First-principles data

Be2ZnCd2SSe4 in #8, Cm chemical order, 67% hetero-pairs; PBEsol+D3(BJ) (remark: doubtful: it includes the strain energy of another functional's geometry); relative energy vs. the Cm ordering with 42% heteroatomic pairs: -6.471 meV atom⁻¹
Hf2SnV2Te10 in #164; HSEsol; calculated energy band gap: 0.0 eV
AsInO3 in #62; HSE06; calculated E_g^dir: 3.471 eV
BaOsF6 in #166; PBEsol; formation energy per atom: -2.5 eV atom⁻¹
FePd4Ni4 in #139, -3% (110) biaxial strain; r2SCAN; density of electronic states g(E) within roughly 0.2 eV on either side of the Fermi level: 0.829 states/eV per atom; spin polarization near the Fermi level: -68.68 %; max. atomic spin moment m_s: 3.370 μ_B; ΔE vs. the undeformed cell: 19.20 meV atom⁻¹; ⟨σ_∥⟩ (tension positive): -8.255 GPa
Ti2S in #194; LDA; formation energy per atom: -1.2 eV atom⁻¹
SrBi2PbO6 in R3, on the lattice of SrBi2TiO6; DD-r2SCANH; photon energy at which the absorption coefficient reaches 10 μm⁻¹: 3.514 eV; 589 nm reflectivity: 16.21 %; n at 589 nm: 2.348; extinction coefficient κ (λ = 589 nm): 0.000; n at 193 nm: 2.562; extinction coefficient κ (λ = 193 nm): 0.804
ordered In0.5Ga0.5P0.25As0.25Sb0.5 in #38; MACE-MPA-0 (machine-learned potential) (remark: without LO-TO splitting); ω_max(Γ): 291 1/cm
ordered Hg0.5Mg0.5S in #160; PET-OMAD-S (machine-learned potential); G_Hill: 15.29 GPa; VRH Young's modulus: 42.09 GPa; elastic stiffness coefficient c11: 83.99 GPa; elastic stiffness coefficient c12: 48.50 GPa; elastic stiffness coefficient c13: 41.17 GPa; elastic stiffness coefficient c33: 82.93 GPa
Co3Al2 in #123; PBEsol+DMFT; highest long-lived on-site d-electron moment in the paramagnetic (PM) phase: 1.500 μ_B; maximum instantaneous local moment of a d shell: 1.833 μ_B; ratio of the quasiparticle effective mass to the band mass: 2.766
MgCuSTe in #123, 1.5 GPa; MS-B86bl; density of electronic states g(E) within roughly 0.2 eV on either side of the Fermi level: 0.410 states/eV per atom; mean magnitude of the group velocity on the Fermi surface: 5.086 10⁵ m/s
PtAuAg10 in Cm; PET-MAD-S 1.6 (machine-learned potential); mean atomic volume: 17 A^3/atom